DFT results

SG4 predicts that a palladium atom occupying a copper lattice site (Pd_Cu) in hexagonal Cu3Sn (P6_3/mmc) (1 in every 18 substituted) (remark: doubtful: it includes the strain energy of another functional's geometry) has a substitution energy of -0.7 eV.
SG4 predicts that a phosphorus atom occupying a carbon lattice site (P_C) (site 2 of 4) in monoclinic Hf5Ti2C7 (C2/m) (1 in every 21 substituted) (remark: doubtful: it includes the strain energy of another functional's geometry) has a substitution energy of 0.6 eV.
r²SCAN-L predicts that a mercury atom occupying a zinc lattice site (Hg_Zn) (4-fold site) in orthorhombic Ca2Zn3GaGe4 (C222) (1 in every 9 substituted) (remark: doubtful: it includes the strain energy of another functional's geometry) has a substitution energy of 0.7 eV.
HSE06 predicts that a tantalum atom occupying a hafnium lattice site (Ta_Hf) in tetragonal Hf2ZrIr9 (P4/mmm) (1 in every 4 substituted) has a substitution energy of 0.0 eV.
LDA predicts that S substituting for O in Li2O (P42/mnm) (1 in 8) has a substitution energy of 2.9 eV.
HSE06 predicts that a lead atom occupying a tantalum lattice site (Pb_Ta) (11-fold site) in orthorhombic Ta5Si3 (Fmmm) (1 in every 20 substituted) has a substitution energy of 5.0 eV.
LDA gives a lanthanum atom occupying a calcium lattice site (La_Ca) in orthorhombic Ca2MgCu4Si3 (C222) (1 in every 6 substituted) (remark: doubtful: it includes the strain energy of another functional's geometry) a substitution energy of -0.7 eV.
HSE06 gives a tantalum atom occupying a zirconium lattice site (Ta_Zr) (site 3 of 4) in tetragonal HfZr4C2N3 (I4mm) (1 in every 20 substituted) a substitution energy of 0.6 eV.
r2SCAN predicts that an arsenic atom occupying a titanium lattice site (As_Ti) in AlB2-type TiB2 (P6/mmm) (1 in every 8 substituted) has a substitution energy of 8.1 eV.
PBEsol gives a zinc atom occupying an aluminum lattice site (Zn_Al) in trigonal LaAl2Ge2 (P-3m1) (1 in every 12 substituted) a substitution energy of 0.0 eV.
r²SCAN+rVV10 gives a zirconium atom occupying a molybdenum lattice site (Zr_Mo) in γ-MoC (1 in every 18 substituted) a substitution energy of 0.7 eV.
HSE06 gives S substituting for Se (site 3 of 3) in Cu3PSe4 (Pmn21) (1 in 16) a substitution energy of -0.2 eV.
rev-vdW-DF2 gives Ge substituting for Pt in PtTe (R-3m) (1 in 14) (remark: doubtful: it includes the strain energy of another functional's geometry) a substitution energy of 0.8 eV.
PBEsol predicts that a copper atom occupying a silver lattice site (Cu_Ag) in monoclinic Ag2HgSnSe2Te2 (C2) (1 in every 8 substituted) has a substitution energy of -0.1 eV.
PET-OMAD-S (machine-learned potential) predicts that a titanium atom occupying a hafnium lattice site (Ti_Hf) in trigonal HfNb3V2N6 (P3m1) (1 in every 4 substituted) has a substitution energy of -0.4 eV.
HSE06 predicts that a strontium atom occupying a lanthanum lattice site (Sr_La) in orthorhombic La2IrIn8 (Cmmm) (1 in every 6 substituted) (remark: doubtful: it includes the strain energy of another functional's geometry) has a substitution energy of 1.1 eV.